Simulation summary

TiTa2Nb3 (No. 123) (+1.5% uniaxial strain parallel to [110]) was studied in r²SCAN, where its average strain perpendicular to the loading direction equals -0.602 %. BP (No. 187) (-3% uniaxial strain parallel to [1-100]) was studied in r2SCAN+rVV10, where its length of lattice vector a equals 3.137 angstrom, its cell length c equals 7.377 angstrom, its mass per unit volume equals 2.165 g/cc, its mean nearest-neighbour (NN) spacing equals 1.813 angstrom, its shortest P nearest-neighbour distance equals 1.813 angstrom and its d_max from P to its first coordination shell equals 1.838 angstrom. Measurements on unstrained BP (cubic, F-43m) find a density of 2.97 g/cm³.